First-principles data

- LiAu3Y4 (space group P4/mmm, tetragonal), ε_biax = +2.4% in the (001) plane: PET-OMat-S (machine-learned potential) lowest q = 0 optical phonon frequency ν_opt (minus sign if imaginary) 31.97 cm-1
- RhFr2F5 (space group P4/mmm, tetragonal), ε_biax = -1% in the (001) plane: r²SCAN lowest q = 0 optical phonon frequency ν_opt (minus sign if imaginary) 43.72 cm-1
- ordered Zr0.5Ti0.5Se2 (space group P2/m, monoclinic), ε_biax = +1.5% in the (100) plane: HSE06+D3(BJ) lowest q = 0 optical phonon frequency ν_opt (minus sign if imaginary) 62.21 cm-1
- BiYMg2O6 (space group R3, rhombohedral): GGA-PBEsol lowest q = 0 optical phonon frequency ν_opt (minus sign if imaginary) 162.3 cm-1
- Au3CuAg4As4 (space group I-42m, tetragonal): GGA-PBEsol lowest q = 0 optical phonon frequency ν_opt (minus sign if imaginary) 18.04 cm-1
- TiCu2Al (space group Fm-3m), +1.5% uniaxial strain along [110]: PET-OMat-S (machine-learned potential) lowest q = 0 optical phonon frequency ν_opt (minus sign if imaginary) 135.3 cm-1
- TiGeO4 (space group I41/a, tetragonal): LDA lowest q = 0 optical phonon frequency ν_opt (minus sign if imaginary) 113.5 cm-1
- BiBaLi (space group P-6m2, hexagonal): AM05 lowest q = 0 optical phonon frequency ν_opt (minus sign if imaginary) 58.37 cm-1